Computed values

[r2SCAN+rVV10 with HSE06 band edges] Pm-3m NiAl(110) on Fdd2 Au2O3(110) (remark: this method failed a lab check: a barrier's change between two metals on one substrate): electron barrier = 1.00 eV, hole barrier = 1.50 eV
[r2SCAN with HSE06's opening] amorphous SiO2/largely crystalline HfO2 with an oxide layer of 75% C and 25% Al (remark: a learned potential made the glass): calculated slab gap = 4.698 eV
[HSE06 with spin–orbit coupling] CdSe0.25Te0.75/InAs0.1875Sb0.8125 on CdSe0.25Te0.75(110) (remark: a layer has next to no gap; this method failed a lab check: barrier for electrons): electron barrier from the first layer into the second = -0.396 eV
[r2SCAN with HSE06 band edges] YPt2/AlGaSb2(001) Schottky contact (remark: this method failed its lab check): electron barrier = 0.31 eV, hole barrier = 0.54 eV
[r2SCAN+rVV10 with HSE06 band edges] P63mc BeO(10-10) on Pnnm FeAs2(010): valence offset (film less substrate) = -2.64 eV, conduction offset (film less substrate) = 5.63 eV
[r2SCAN] F interstitial at the interface between TiC(111) and 4H-SiC(0001), 3.05 × 10¹⁴ atoms per square centimeter (remark: the reference site may not be converged; a lone dopant may differ; an idealized interface; this method failed its lab check on Si and Ge): segregation energy (from the interior of 4H-SiC) = -4.24 eV, segregation energy (from the interior of TiC) = -1.68 eV, partition energy (inside TiC less inside 4H-SiC) = -2.56 eV
[r2SCAN with HSE06 band edges] YZn12/H-terminated diamond(111) Schottky contact (remark: this method failed its lab check): electron barrier = 4.74 eV, hole barrier = 0.56 eV
[r2SCAN with hybrid band edges] amorphous Hf0.5La0.5O1.27N0.32/In2AsP insulator-semiconductor interface (remark: a learned potential made the glass; this method failed its lab check): electron barrier = 2.734 eV, hole barrier = 0.947 eV
[r2SCAN+rVV10] In2Ge2O7(010) on SrN6(113): work of separation = 1.19 J/m², shortest distance across = 2.27 Å, interface dipole = 1.21 eV
[r2SCAN] Al in place of Ge at the interface of NiGe(212) on Ge(001), 0.78×10¹⁴ per cm² (remark: the Fermi level reaches a band edge; an idealized interface; this method failed its lab check): shift of the electron barrier (doped less clean) = 0.01 eV
[r2SCAN+rVV10] ZrAl3(001) on NiSi2(110): work of separation = 2.81 J/m², shortest distance across = 2.51 Å, contact potential = -0.42 eV
[r2SCAN+rVV10] TiB(101) on HfS2(0001): shortest distance across = 2.30 Å, interface dipole = -1.31 eV